DFT results

formula	system	functional	remark	result
otherwise H-passivated Si(001)-(2 × 1) surface	reaction F* + H* → HF(g) (recombinative desorption) at the two atoms of one dimer (Si-F and Si-H), computational cell spanning 2.36 nm^2	HSE06-D3(BJ)//r²SCAN+rVV10 with a ωB97M-V cluster correction	not checked against measurements	reaction energy (to the separated products) 3.26 eV; reaction energy (to the adsorbed products, before desorption) 3.00 eV; desorption energy of the gaseous product 0.26 eV
slab model of the monoclinic HfO2 (-101) surface (P21/c, free-standing, 8 cation layers)	3 NH3 adsorbed on each surface per 35 Å² cell	r²SCAN+rVV10	not checked against measurements; some molecules are loosely bound and turn easily; sensitive to the arrangement of H	mean bond length in cation layer 7 (counted from the face with the higher vacuum level) 2.125 Å; mean bond length in cation layer 8 (counted from the face with the higher vacuum level) 2.146 Å
ligand-exchange equilibrium [Sn(OH)4(H2O)2] + NH3 ⇌ [Sn(NH3)(OH)4(H2O)] + H2O in water	-	ωB97M-V/C-PCM//B3LYP-D4 with no outer waters	not checked against measurements, and ωB97M-V/SMD's mean absolute error on binding constants is 8.1 log units	log10 of the equilibrium constant at 25 °C 4.8
InGaZnO4 in the amorphous phase	In atom (bonded to 6 O; 3.92 Å from the defect) at an O vacancy holding one H (charge +1; as H on metal; the missing O was bonded to 1 In and 2 Ga; nearest metals Ga at 1.9 Å, Ga at 2.1 Å, In at 2.3 Å, Zn at 2.8 Å and Zn at 3.1 Å)	HSE06 on r²SCAN geometries	such values missed their lab check, which had only other elements; a learned potential made the glass; includes a lasting rearrangement of the glass; the sign means little, as η is near 1	quadrupole coupling C_Q of ¹¹⁵In -132 MHz
adsorbed CCHC(C)CHC on Ru(10-11)	-	optB88-vdW//rev-vdW-DF2	the same calculation in rev-vdW-DF2 missed its lab check	formation energy (against CH4(g) and H2(g)) 5.51 eV
densified a-SiO2	reaction Si-O + H2O → Si-OH + H-O of one molecule with one Si-O bond, site selected as typical, Si–O distance 1.61 Å, first shell of 4 O for the attacked Si and 2 Si for the leaving O, Si–O–Si = 143°	r²SCAN on r²SCAN+rVV10 geometries	barely checked against measurements; the glass is a bond-switching model; probably about 0.2 eV too low, to judge by coupled cluster on molecules	transition-state energy (relative to the free gas and the empty glass) 1.82 eV
bare Cu(111)	O atom (bonded to O, and to 2 Cu of the surface; one of 2 alike) of intact adsorbed O3, coverage 1.14 per nm²	r²SCAN+rVV10	at best metastable, as a reacted form is lower	bond length O-O 1.43 Å; shortest bond length O-Cu (to the surface) 1.94 Å; longest bond length O-Cu (to the surface) 2.04 Å; height above the adsorbate-free surface's top heavy atom 1.6 Å
amorphous Si3N4 with 4.3 NH2 and 4.3 NH per nm²	reaction [C5H7O2]* + MoO2Cl2 → Cl* + [C5H7O2]MoO2Cl at a full inhibitor layer of acetylacetone (enol) (bound by Hacac + NH2* → C5H7O2* + NH3; 3.4 per nm²), less one molecule per cell,, 1.16 nm² cell, gas at 10 Pa	transition-state theory on rev-vdW-DF2//r²SCAN+rVV10	not checked against measurements; its edge-sharing tetrahedra may be unusually reactive; one patch of a glass that a learned potential made; the slab has a lower form; with estimated vibrations	log10 of the rate constant of the reaction from the adsorbed state in s⁻¹ (400 °C) -6.3
a shorted capacitor of wurtzite Al0.67Sc0.33N (0001) between Mo(110) electrodes	8 cation planes thick, ordered alloy with zigzag chains of the rarer cation, bcc Mo strained to fit the film, abrupt single-domain model, with 1 N added for each outermost cation at its top interface, at the bottom electrode	LDA on r²SCAN+rVV10 geometries	the same calculation in r2SCAN+rVV10 missed its lab check; an electrode reconstructed; includes any change in the interface's bonding	change in the electron barrier on polarization switching (pointing away from the electrode minus toward it) -0.15 eV
atomic Ir adsorbed on the Si-terminated (011) facet of IrSi (structure type MnP)	ideal surface with the energetically preferred termination	r²SCAN + transition-state theory with r²SCAN vibrations	this method missed its lab check on pure metals' adatoms; the perfect crystal would probably distort at 0 K; uses lower magnetic states in which it wasn't relaxed; the crystal distorts easily, so it may depend on the cell	log10 of the defect's own diffusion coefficient in cm²/s at 300 °C (across [100]) -14.8
amorphous Al2O3 with 7.2 OH per nm²	reaction O-H* + MoCl5 → O-MoCl4* + HCl at a full inhibitor layer of 1,3-diisopropylimidazol-2-ylidene (bound by IiPr → IiPr*; 0.9 per nm²), 1.11 nm² cell, gas at 10 Pa	transition-state theory on HSE06-D3(BJ)//r²SCAN+rVV10	not checked against measurements; one patch of a glass that a learned potential made; the slab has a lower form; with estimated vibrations	Arrhenius activation energy of the reaction from the adsorbed state (400 °C) 0.58 eV; log10 of the rate constant of the reaction from the adsorbed state in s⁻¹ (400 °C) 8.9; log10 of the reverse rate constant in s⁻¹ (400 °C) 4.7; log10 of the reaction probability per collision (400 °C) 0.0
Mo(110), with half a layer of O in threefold hollows (2×1)	reaction aniline → C6H6N* + H* (by C-H scission, with the H going to the surface's O), 1.12 nm² cell	r²SCAN+rVV10	-	H-O distance at the transition state (a bond that the reaction forms) 1.13 Å; C-H distance at the transition state (a bond that the reaction breaks) 1.52 Å; lower bound on the transition state's imaginary frequency 812 cm-1